Calculated properties

| crystal | case | method | remark | ⟨ICOHP⟩ of intact Ti–O back bonds, before modification, surface Ti sites taking up 1 added Br [eV] | average Ti-O back-bond ICOHP after surface modification (unbroken bonds, surface Ti with 1 added Br) [eV] |
|---|---|---|---|---|---|
| tetragonal SrTiO3(001) with a TiO2 top layer, originally bare, after O-to-Br substitution of 2.5 O per nm² at 2 Br per replaced O | simulation cell with a 1.21 nm² cross-section parallel to the surface | r²SCAN+rVV10 | a rebuilt layer, which a real surface needn't reach; from a provisional projection | -4.82 | -4.68 |